{"compound": "La2Mn2AlGe3", "space_group": "I-4m2, No. 119", "method": "r2SCAN meta-GGA", "largest local moment [Bohr magnetons]": 3.78, "saturation magnetization [T]": 0.00, "Fermi-level spin polarization magnitude [%]": 11, "FM stabilisation energy against the most favourable competing order [meV per magnetic atom]": -117}
{"compound": "ThRhBi", "space_group": "F-43m", "method": "HSE06 hybrid DFT", "calculated minimum direct band gap [eV]": 1.08}
{"compound": "RuPtAl2", "space_group": "Fm-3m, No. 225", "method": "r2SCAN meta-GGA", "V/N [Å³/atom]": 13.6}
{"compound": "magnesium pyroarsenate", "space_group": "Cm, No. 8", "method": "HSE06 hybrid DFT", "calculated minimum direct band gap [eV]": 2.81}
{"compound": "Tl3SnF5", "space_group": "Cmcm", "method": "HSE06 hybrid DFT", "calculated minimum direct band gap [eV]": 3.59}
{"compound": "Li4Mg3O5", "space_group": "R-3m, No. 166", "method": "r2SCAN meta-GGA", "high-frequency dielectric constant ε∞ (r2SCAN)": 2.91}
{"compound": "La2Ir2In", "space_group": "P4/mbm, No. 127", "method": "r2SCAN meta-GGA", "density ρ [g cm⁻³]": 10.84, "cohesive energy [eV per atom]": 5.61, "electronic DOS g(EF) [per eV per atom]": 0.454}
{"compound": "Ru3ZnP2", "space_group": "P-4m2, No. 115", "method": "r2SCAN meta-GGA", "bulk modulus B [GPa]": 208}
{"compound": "LaCuO2", "space_group": "Pa-3, No. 205", "method": "r2SCAN meta-GGA", "formation enthalpy [eV per atom]": -2.36}
{"compound": "Mn2WO5", "space_group": "I41/amd", "method": "r2SCAN+U", "formation enthalpy [eV per atom]": -2.04}
{"compound": "Ti3AuO", "space_group": "Pm-3m, No. 221", "method": "DFT (PBE)", "formation enthalpy [eV per atom]": -1.30}
{"compound": "Zr4Ni4Si7", "space_group": "I4/mmm, No. 139", "method": "r2SCAN meta-GGA", "density ρ [g cm⁻³]": 6.20, "formation energy with respect to competing phases [meV per atom]": 33, "cohesive energy [eV per atom]": 5.73, "electronic DOS g(EF) [per eV per atom]": 0.43}